Calculations on HfTaV2Re2 (Imm2) with DFT (r2SCAN) yield a K_0 of 246 GPa. With r²SCAN+U, we obtain for Cs4Ti3Cl10 (Cmce) a K_0 of 18 GPa. With r²SCAN+U+rVV10, we obtain for CuGa3O5 (C2/m) a K_0 of 185 GPa. With DFT (r2SCAN), we obtain for Fe4NiGa (C2/m) a K_0 of 161 GPa.